First-principles data

r2SCAN+rVV10 gives the 16-formula-unit anatase TiO2 supercell with 1 Sn substituted for Ti (unstressed P-4m2 structure) (remark: not checked against measurements) an average bond length at the Ti sites of 1.947 Å, an effective number of neighbours coordinating titanium of 5.9, an average bond length at the Sn sites of 2.026 Å and an effective number of neighbours coordinating tin of 6.

ωB97M-V//r2SCAN+rVV10 predicts that the reaction N-H* + B2H6 → N-B2H5* + H2 on a-Si2N2O with NH2, OH and NH surface densities of 1.7, 3.4 and 3.4 nm⁻² (lateral cell area: 1.18 nm²) (remark: not checked against measurements; its edge-sharing tetrahedra may be unusually reactive; one patch of a glass that a learned potential made; other bonds change too; the slab has a lower form) has a reaction energy from the separated reactants to the adsorbed products of -0.70 eV, a ΔEr for non-interacting reactants going to non-interacting products of -0.61 eV and a product desorption energy of 0.09 eV.

RPBE//r2SCAN+rVV10 gives the reaction SiH2* → SiH* + H* (decomposition of an adsorbed fragment; the group's H moves to a surface Si atom that is bonded to its site) bridging neighbouring atoms of two dimers in one row (Si and Si) on otherwise clean Si(001)-2×1, strained by +1.5% in its plane (2.44 nm² cell) (remark: not checked against measurements; a bare dimer is flat rather than buckled in some state; a state with two lone dangling bonds may have a lower, spin-polarized form; on this stretched face a flat dimer may be lower) an E_rxn of 0.14 eV.

r2SCAN+rVV10 predicts that AlMe2(OiPr) adsorbed on bare Rh(111) (not dissociated, surface concentration 1.01E14 cm-2) (remark: this method missed its lab check; partly dissociated, with a bond stretched by over 18%; counts from the monomer, though the vapour can be largely dimers; at best metastable, as a reacted form is lower in r2SCAN+rVV10) has an adsorbate binding energy Eb (more negative = stronger binding) of -2.75 eV.